Calculated properties

At the r²SCAN level, LaNiSi (I4₁md, no. 109) shows a shear modulus of 34 GPa and a Young's modulus of 91 GPa.
According to r2SCAN+rVV10, SrPr₂Sc₂O₇ (P2₁, no. 4) (remark: 4f moments left out) has a net magnetic moment of 0.00 μB/atom.